Computed values

crystal	symmetry	system	method	remark	work function [eV]
(100)-oriented orthorhombic LaFe2AsN surface	No. 63	slab thickness = 7.7 Å	BLYP	doubtful	3.01